r2SCAN on HSE06 geometries predicts that a Sr substitutional on Hf neighboring a C substitutional on O (SrHf–CO) in ZrHfO₄ (Pc, No. 7) (polar orthorhombic phase, Hf and Zr in alternate (001) planes, charge -1, spin 1/2, on the O site with 2 Hf and 1 Zr at a mean 2.11 Å, about C1 symmetry, nucleus: Zr with 7 O at 2.05 to 2.30 Å, 3.55 Å from the atom with the most spin) has a C_Q(⁹¹Zr) of -28.5 MHz and a Voronoi spin population of the atom of 0.009 electrons.

PBEsol on HSE06 geometries predicts that a La substitutional on Zr (LaZr) in m-ZrO₂ (charge +2, spin 3/2, about C1 symmetry, nucleus: Zr with 7 O at 2.03 to 2.33 Å, 9.43 Å from the atom with the most spin) (remark: a lower, rearranged state exists) has a C_Q(⁹¹Zr) of 24.2 MHz and a Voronoi spin population of the atom of 0.006 electrons.